First-principles data

We ran r2SCAN+rVV10//rev-vdW-DF2 on the reaction HCHO* → HCO* + H* on Ru(0001) precovered with 1.3 cod per nm² (1.59 nm² cell, cod: 1,5-cyclooctadiene) (remark: the same calculation in rev-vdW-DF2 missed its lab check on clean surfaces' barriers; the clean surface's cell may differ in width) and found that its transition-state energy relative to that on the clean surface, both referenced to the gas phase is 0.12 eV.
When the surface reaction HCOOH* → HCOO* + H* on the (110) face of molybdenum with 1.1 preadsorbed C6H5CH3 per nm² (1.75 nm² cell) is calculated with optB88-vdW//rev-vdW-DF2 (remark: the same calculation in rev-vdW-DF2 missed its lab check on clean surfaces' barriers; the clean surface's cell may differ in width), the transition-state energy relative to that on the clean surface, both referenced to the gas phase is -0.07 eV.